## RuHfP (space group P-62m, No. 189), biaxially strained by -3% in the (11-20) plane, cell otherwise fixed
PBEsol results
mean nearest-neighbour distance: 2.453 angstrom
shortest Hf–neighbor distance in the first coordination shell: 2.597 angstrom
largest Hf–ligand distance in the first coordination shell: 3.315 angstrom

## manganese dioxide (MnO2) (space group P4_2nm, No. 102), uniaxial strain ∥ [110]: +1%, transverse dimensions constant
r²SCAN results
mean nearest-neighbour distance: 1.865 angstrom
shortest Mn–neighbor distance in the first coordination shell: 1.861 angstrom
largest Mn–ligand distance in the first coordination shell: 1.914 angstrom

## ZrHf3Se8, two-dimensional structure, +0.75% in-plane biaxial strain
PBE results
mean nearest-neighbour distance: 2.692 angstrom
thickness d from the bottommost to the topmost atom: 3.127 angstrom
shortest Hf–neighbor distance in the first coordination shell: 2.690 angstrom
largest Hf–ligand distance in the first coordination shell: 2.694 angstrom

## Ru4NbTaTi2 (space group P4/mmm, No. 123), biaxially strained by +2.4% in the (001) plane, cell otherwise fixed
PBEsol results
mean nearest-neighbour distance: 2.696 angstrom
shortest Ti–neighbor distance in the first coordination shell: 2.657 angstrom
largest Ti–ligand distance in the first coordination shell: 2.715 angstrom

## tetragonal perovskite lead titanate, biaxially strained by +1% in the (001) plane, cell otherwise fixed
PBE results
mean nearest-neighbour distance: 1.997 angstrom
shortest Pb–neighbor distance in the first coordination shell: 2.489 angstrom
largest Pb–ligand distance in the first coordination shell: 2.489 angstrom

## NbNiS4 (space group P-6m2, No. 187), biaxially strained by +2.4% in the (0001) plane, cell otherwise fixed
PBE+D3(BJ) results
mean nearest-neighbour distance: 2.345 angstrom
shortest Ni–neighbor distance in the first coordination shell: 2.263 angstrom
largest Ni–ligand distance in the first coordination shell: 2.263 angstrom

## cesium tin(IV) iodide (Cs2SnI6) (space group Fm-3m, No. 225), uniaxial strain ∥ [111]: -2.25%, transverse dimensions constant
PBE results
mean nearest-neighbour distance: 3.192 angstrom
shortest I–neighbor distance in the first coordination shell: 2.907 angstrom
largest I–ligand distance in the first coordination shell: 2.907 angstrom

## Ta6ZrC7 (space group R-3m, No. 166), uniaxial strain ∥ [0001]: +2%, transverse dimensions constant
PBEsol results
mean nearest-neighbour distance: 2.240 angstrom
shortest C–neighbor distance in the first coordination shell: 2.224 angstrom
largest C–ligand distance in the first coordination shell: 2.323 angstrom

## NbCuO3 (space group R-3c, No. 167), uniaxial strain ∥ [1-100]: -3.6%, transverse dimensions constant
LDA results
mean nearest-neighbour distance: 1.901 angstrom
shortest O–neighbor distance in the first coordination shell: 1.881 angstrom
largest O–ligand distance in the first coordination shell: 1.975 angstrom

## NbZr3Se8 (space group Pmm2), on the lattice of NbMo3Se8
r²SCAN+D3(BJ) results
mean nearest-neighbour distance: 2.597 angstrom
average distance from the Zr site to its 6 nearest neighbors: 2.620 angstrom

## TaNbC2 (space group P3m1), on the lattice of TaNbN2
PBE results
mean nearest-neighbour distance: 2.052 angstrom
average distance from the C site to its 4 nearest neighbors: 2.065 angstrom

## Ti2W2MoS10, sheet, on the lattice of Nb2W2MoS10
r²SCAN results
mean nearest-neighbour distance: 2.404 angstrom
thickness d from the bottommost to the topmost atom: 3.157 angstrom
average distance from the Ti site to its 6 nearest neighbors: 2.440 angstrom

## AlGaSc2O6 (space group Cm, No. 8), uniaxial strain ∥ [010]: -3%, transverse dimensions constant
r²SCAN results
mean nearest-neighbour distance: 1.904 angstrom
shortest Sc–neighbor distance in the first coordination shell: 1.946 angstrom
largest Sc–ligand distance in the first coordination shell: 2.215 angstrom

## Fe2MnGe (space group R-3m, No. 166), biaxially strained by +3% in the (0001) plane, cell otherwise fixed
PBE results
remark: doubtful
mean nearest-neighbour distance: 2.456 angstrom
shortest Fe–neighbor distance in the first coordination shell: 2.440 angstrom
largest Fe–ligand distance in the first coordination shell: 2.943 angstrom

## Ga8Te3Se3S2 (space group Pm, No. 6), under +2.25% shear between [100] and [010]
PBE+D3(BJ) results
mean nearest-neighbour distance: 2.467 angstrom
shortest Se–neighbor distance in the first coordination shell: 2.470 angstrom
largest Se–ligand distance in the first coordination shell: 2.528 angstrom

## ScInO3 (space group C2/m, No. 12), keeping the InGaO3 lattice
r²SCAN results
mean nearest-neighbour distance: 2.003 angstrom
average distance from the Sc site to its 6 nearest neighbors: 2.099 angstrom

## SnSi2O6 (space group C222, No. 21), keeping the GeSi2O6 lattice
PBEsol results
mean nearest-neighbour distance: 1.634 angstrom
average distance from the Sn site to its 4 nearest neighbors: 1.918 angstrom

## CuInO2 (space group P63/mmc), on the lattice of CuScO2
PBEsol results
mean nearest-neighbour distance: 1.868 angstrom
average distance from the In site to its 6 nearest neighbors: 2.128 angstrom

## PbHfTa2Se8 (space group Cm), on the lattice of PbTiTa2Se8
PBEsol results
mean nearest-neighbour distance: 2.496 angstrom
average distance from the Hf site to its 5 nearest neighbors: 2.540 angstrom

## cobalt(II) oxide (CoO) (space group I-4m2, No. 119), under +3.6% shear between [110] and [001]
PBE results
mean nearest-neighbour distance: 1.944 angstrom
shortest Co–neighbor distance in the first coordination shell: 1.944 angstrom
largest Co–ligand distance in the first coordination shell: 1.956 angstrom

## Zn2MgTe3 (space group P3m1, No. 156), biaxially strained by +1.6% in the (11-20) plane, cell otherwise fixed
r²SCAN results
mean nearest-neighbour distance: 2.699 angstrom
shortest Mg–neighbor distance in the first coordination shell: 2.767 angstrom
largest Mg–ligand distance in the first coordination shell: 2.844 angstrom

## AlGa3Sb4 (space group Cm, No. 8), biaxially strained by +2.4% in the (001) plane, cell otherwise fixed
PBEsol results
mean nearest-neighbour distance: 2.683 angstrom
shortest Sb–neighbor distance in the first coordination shell: 2.675 angstrom
largest Sb–ligand distance in the first coordination shell: 2.719 angstrom

## Au2AgSn (space group Amm2), +4.5% uniaxial strain along [001], other dimensions held
PBEsol results
mean nearest-neighbour distance: 2.919 angstrom
shortest Au–neighbor distance in the first coordination shell: 2.902 angstrom
largest Au–ligand distance in the first coordination shell: 3.255 angstrom

## MgZn7S6Se2 (space group P3m1), +3% biaxial strain in the (0001) plane, other dimensions held
r²SCAN results
mean nearest-neighbour distance: 2.389 angstrom
shortest Zn–neighbor distance in the first coordination shell: 2.354 angstrom
largest Zn–ligand distance in the first coordination shell: 2.483 angstrom